Simulation summary

- SiGe in P-4m2: B3LYP calculated direct band gap 1.772 eV, optical transition energy (median) 5.122 eV